When the band of the bend of SiH bonded to three Si (8 modes per cell) at the reacting site after the step Si-H* + Hf(MeCp)2Me(OMe) → Si-Hf(MeCp)2(OMe)* + CH4 on Si(100)-(2×1), with one H on each dimer atom (1.2 nm² cell) is calculated with PBEsol (remark: not checked against measurements; the product may have lower forms; rough, from few k-points), the IR band intensity per simulation cell (sum over both field directions parallel to the surface) is 2200 km/mol.
We ran PBEsol on the band of the bend of CH bonded to two C and Hf (mixed with the C-C stretch of CH bonded to two C and Hf; skeletal bend at Hf bonded to six C and two O; the 4th highest in wavenumber of 7 such; one mode per cell) at the reacting site after the step O-H* + Hf(MeCp)2Me(OMe) → O-Hf(MeCp)Me(OMe)* + MeCpH on hydroxylated α-cristobalite SiO2(101) (single silanols, 4.9 OH/nm²) (simulation cell of 1.6 nm²) (remark: not checked against measurements; the product may have lower forms) and found that its integrated IR absorption intensity per cell, polarised along the surface normal is 1.3 km/mol.
We ran PBEsol on the band of the Ru-O stretch of O bonded to Mo and Ru (one mode per cell) at the reacting site after the step MoO2Cl2 → MoO2Cl* + Cl* on p(2×2)-O on Ru(0001) at a quarter monolayer in hcp hollows (simulation cell of 1.0 nm²) (remark: not checked against measurements; the product may have lower forms) and found that its integrated IR absorption intensity per cell, polarised along the surface normal is 0.8 km/mol.
When the band of the bend of OH bonded to Ga (the higher in wavenumber of 2 such; 2 modes per cell) at the reacting site after the step O-H* + MoO2Cl2 → O-MoO2Cl* + HCl on GaAs(110) with all Ga on-top sites singly occupied by OH and all As on-top sites by H (simulation cell of 1.4 nm²) is calculated with r2SCAN+rVV10 (remark: not checked against measurements; the product may have lower forms), the integrated IR absorption intensity per cell, polarised along the surface normal is 15 km/mol.
When the band of the symmetric Mo-Cl stretch of Cl bonded to Mo (mixed with the motion of the slab's own bonds; skeletal bend at Mo bonded to three Cl and two O; one mode per cell) at the reacting site after the step O-MoCl4* + H2O → O-MoCl3(OH)* + HCl (earlier: MoCl5 binds at O-H and loses Cl as HCl) on hydroxylated α-Al2O3(0001), with 15.3 bridging OH per nm² (1.4 nm² cell) is calculated with rev-vdW-DF2 (remark: not checked against measurements; the product may have lower forms; less sure, as it couples to atoms that were held), the integrated IR absorption intensity per cell, polarised along the surface normal is 10 km/mol.
We ran PBEsol on the band of the O-H stretch of weakly hydrogen-bonded OH bonded to two Zr (one mode per cell) at the reacting site after the step O-H* + MoO2Cl2 → O-MoO2Cl* + HCl on hydroxylated monoclinic ZrO2(001), with 7.5 bridging OH per nm² (1.1 nm² cell) (remark: not checked against measurements; the product may have lower forms; rough, from few k-points) and found that its IR band intensity per simulation cell (sum over both field directions parallel to the surface) is 360 km/mol.
When the band of the bend of NH bonded to three Al (4 modes per cell) at the reacting site before the step N-H* + HfCl4 → N-HfCl3* + HCl on AlN(10-10) with all Al on-top sites singly occupied by NH2 and all N on-top sites by H (simulation cell of 0.9 nm²) is calculated with HSE06-D3(BJ) (remark: not checked against measurements; this method's intensities are noisy here, and weak ones by twofold or more), the integrated IR absorption intensity per cell, polarised along the surface normal is 2.9 km/mol.
We ran rev-vdW-DF2 on the band of the Ga-O stretch of OH bonded to Ga (the lower in wavenumber of 2 such; one mode per cell) at the reacting site after the step O-H* + O-AlMe2* → (O)2AlMe* + CH4 (earlier: AlMe3 monomer binds at O-H and loses Me as CH4) on amorphous InGaZnO4 with 6.9 OH/nm² (simulation cell of 1.2 nm²) (remark: not checked against measurements; one small patch, and a learned potential made the glass; the product may have lower forms) and found that its integrated IR absorption intensity per cell, polarised along the surface normal is 8.1 km/mol.
When the band of the C-H stretch of CH2 bonded to C and N (mixed with the symmetric C-H stretch of CH3 bonded to N; the lower in wavenumber of 2 such; 2 modes per cell) at the reacting site before the step N-Hf(NH2)(NEtMe)2* + NH3 → N-Hf(NH2)2(NEtMe)* + HNEtMe (earlier: Hf(NEtMe)4 binds at N-H and loses NEtMe as HNEtMe, then NH3 replaces the grafted group's NEtMe with NH2, releasing HNEtMe) on (0001) surface of β-Si3N4 bearing 6.0 NH2 and 6.0 NH per square nanometer (simulation cell of 1.5 nm²) is calculated with r2SCAN+rVV10 (remark: not checked against measurements), the integrated IR absorption intensity per cell, polarised along the surface normal is 43 km/mol.
We ran r2SCAN+rVV10 on the band of the skeletal bend at N bonded to two C and two Mo (mixed with the rock of CH3 bonded to N; symmetric Mo-N stretch of N bonded to two C and two Mo; one mode per cell) at the reacting site before the step NMe2* + H* → HNMe2 (earlier: HNMe2 dissociates at a bond to H) on bare (110)-oriented Mo (simulation cell of 1.1 nm²) (remark: not checked against measurements) and found that its integrated IR absorption intensity per cell, polarised along the surface normal is 0.0 km/mol.
We ran rev-vdW-DF2 on the band of the symmetric Ru-C stretch of CH bonded to two C and Ru (one mode per cell) at the reacting site after the step RuCp2 → Ru(C5H5)* + C5H5* on Ir(111), with a quarter layer of O in fcc hollows (2×2) (1.0 nm² cell) (remark: not checked against measurements; the product may have lower forms) and found that its integrated IR absorption intensity per cell, polarised along the surface normal is 1.7 km/mol.
We ran r2SCAN+rVV10 on the band of the rock of CH3 bonded to N (the 2nd highest in wavenumber of 3 such; one mode per cell) at the reacting site after the step SiMe3(NMe2) → SiMe3* + NMe2* on bare MgO(100) surface (simulation cell of 1.4 nm²) (remark: not checked against measurements; the product may have lower forms) and found that its integrated IR absorption intensity per cell, polarised along the surface normal is 7.9 km/mol.
When the band of the bend of GeH bonded to three Ge (2 modes per cell) at the reacting site before the step GeH3(g) + H* → GeH4(g) (at a surface Ge atom) on hydrogen-covered germanium (111) (simulation cell of 1.2 nm²) is calculated with r2SCAN+rVV10 (remark: not checked against measurements), the integrated IR absorption intensity per cell, polarised along the surface normal is 0.0 km/mol.
We ran PBEsol on the band of the antisymmetric N-H stretch of weakly hydrogen-bonded NH2 bonded to two Hf (one mode per cell) at the reacting site after the step N-H* + MoO2Cl2 → N-MoO2Cl* + HCl on aminated monoclinic HfO2(001) covered with bridging NH2 (3.8 per nm²) and bridging OH (3.8 per nm²) (simulation cell of 1.1 nm²) (remark: not checked against measurements; the product may have lower forms) and found that its integrated IR absorption intensity per cell, polarised along the surface normal is 1.3 km/mol.
When the band of the antisymmetric deformation of CH3 bonded to N (the lower in wavenumber of 2 such; 2 modes per cell) at the reacting site after the step SiMe3(NMe2) → SiMe3* + NMe2* on bare (110)-oriented W (simulation cell of 1.1 nm²) is calculated with rev-vdW-DF2 (remark: not checked against measurements; the product may have lower forms), the integrated IR absorption intensity per cell, polarised along the surface normal is 0.0 km/mol.